First-principles data

Q: What does HSE06@PBE give for a free-standing 2D crystal of GeSe?
A: The conduction band minimum below the vacuum level is 3.1 eV.

Task: estimate the LDA result for the (100) surface of Rb2PdTe2 (space group Immm) (5.9 Å film).
Answer: vacuum work function 3.3 eV